First-principles data

- uncovered (110) face of molybdenum, surface Mo atom (bonded to H and 10 Mo, and to Si of the adsorbate; level with the adsorbate-free surface's top heavy atom; one of 2 alike) beside reacted SiH2(NHtBu)2 (split into C8H21N2Si (on Mo) and H (on Mo)), surface concentration Γ = 0.65 nm⁻²: r2SCAN+rVV10 (remark: other products may be lower) bond distance R(Mo–H) 1.83 angstrom, min. Mo-Mo bond distance 2.65 angstrom, Mo-Mo bond length (max) 3.22 angstrom, Mo–Si bond length to the adsorbate 2.51 angstrom